Computed values

Within PBE, the (110) surface of MoGeSi in I4mm (11.6 Å film) is found to have a density of states within about 0.2 eV of the Fermi energy of 0.578 states/eV per atom.